Q: What does DFT-r2SCAN give for Mg2SSe in No. 15?
A: The energy relative to the Pmmn order is 0.269 meV/atom.

Task: estimate the PET-OMAD-S (machine-learned potential) result for NbMoS4 in No. 51 (remark: doubtful: it includes the strain energy of another functional's geometry).
Answer: energy relative to the Pmmn order 0.100 meV/atom